Relaxed structures from a DFT study of the reaction NiCp(NO)* → Ni(cyclo[CCHCHCHCH])(NO)* + H* on Al/Ni-terminated NiAl(110) precovered with 6.4 CH3 per nm²

They can include metastable forms and reference structures, such as a clean host or a free molecule. Learned potentials proposed many of the starting structures, and made any amorphous part.

A slab (Al32C6H18Ni32), relaxed in rev-vdW-DF2 with the first 32 atoms held:
88
Lattice="9.9787 0 0 -3.3262 9.408 0 0 0 25" pbc="T T F"
Ni 0 0 6
Al 2.495 0 6
Ni 4.989 0 6
Al 7.484 0 6
Al -0.832 2.352 6
Ni 1.663 2.352 6
Al 4.158 2.352 6
Ni 6.652 2.352 6
Ni -1.663 4.704 6
Al 0.832 4.704 6
Ni 3.326 4.704 6
Al 5.821 4.704 6
Al -2.495 7.056 6
Ni 0 7.056 6
Al 2.495 7.056 6
Ni 4.989 7.056 6
Al 0.832 1.176 8.037
Ni 3.326 1.176 8.037
Al 5.821 1.176 8.037
Ni 8.316 1.176 8.037
Ni 0 3.528 8.037
Al 2.495 3.528 8.037
Ni 4.989 3.528 8.037
Al 7.484 3.528 8.037
Al -0.832 5.88 8.037
Ni 1.663 5.88 8.037
Al 4.158 5.88 8.037
Ni 6.653 5.88 8.037
Ni -1.663 8.232 8.037
Al 0.832 8.232 8.037
Ni 3.326 8.232 8.037
Al 5.821 8.232 8.037
Ni 1.646 2.314 10.007
Al 4.181 2.327 10.043
Al -0.816 2.354 9.983
Ni 3.351 4.67 9.992
Al 5.848 4.681 9.971
Al -0.789 9.378 9.999
Ni 0.015 0.002 10.074
Ni 5.058 0.018 10.116
Ni 6.656 2.3 10.127
Ni -1.611 4.716 10.12
Al 0.855 4.691 10.092
Al -2.472 7.031 10.099
Ni 0.021 6.992 10.148
Al 2.507 7.059 10.056
Ni 5.03 7.055 10.085
Al 4.2 9.403 10.083
Ni 3.308 1.149 11.929
Ni 4.981 3.564 11.915
Ni -1.612 8.297 11.939
Ni 8.396 1.32 11.952
Ni -0.031 3.447 11.979
Al 2.509 3.483 12.024
Al 7.455 3.556 12.03
Al 4.068 5.847 11.997
Ni 6.524 5.793 11.96
Ni 3.389 8.25 12.004
Al 0.903 1.147 12.138
Ni 1.713 5.861 12.051
Al 0.856 8.245 12.093
Al 5.879 8.202 12.197
Al 5.801 1.183 12.398
Al -0.827 5.897 12.372
C -0.338 2.052 13.708
C 6.313 4.389 13.665
C 2.653 5.486 13.889
C 4.733 8.243 13.932
H 5.348 3.957 14
H 6.341 5.443 14.019
H 3.609 8.219 13.958
H 8.651 1.7 14.061
H -0.238 3.105 14.054
H 3.693 5.72 14.207
H 0.411 1.483 14.3
H 7.087 3.87 14.268
H 2.465 4.488 14.324
C 5.679 1.23 14.436
C -0.902 6.032 14.406
H 2.031 6.212 14.433
H 5.049 7.355 14.503
H 4.994 9.136 14.516
H 4.833 1.868 14.735
H -1.801 6.578 14.731
H 5.477 0.221 14.828
H -0.032 6.601 14.768
H 6.586 1.607 14.936
H -0.891 5.051 14.91
